{"compound": "Si hopping along O-Si⁴⁺-O in amorphous SiO2 with an oxygen vacancy (around 13: Si-O-Si 120° and 151°)", "method": "PET-MAD (a learned potential)", "energy of formation relative to the atom in the silicon crystal [eV]": 4.49, "energy difference for the hop (final minus initial) [eV]": -0.430, "migration barrier [eV]": 1.11}
{"compound": "O hopping along Si⁰-Si¹⁺-O at a Si(001)/SiO2 interface, model A (entry 16: Si-Si 2.34 Å, Si-O-Si 139°)", "method": "r²SCAN (CP2K, relaxed, arrangements: 3)", "energy of formation relative to the atom in the silicon crystal [eV]": -0.36}
{"compound": "As jump across site 6 (∠Si–O–Si = 131°) along Si³⁺–O–Si⁴⁺ in model A of the Si(110)–SiO₂ interface", "method": "HSE06", "energy of formation relative to the atom in the silicon crystal [eV]": 3.19}
{"compound": "P atom jumping along the Si³⁺–O–Si³⁺ linkage with a 150° bond angle at site 29 of Si(110)/SiO₂ interface model A", "method": "HSE06", "energy of formation relative to the atom in the silicon crystal [eV]": 3.56}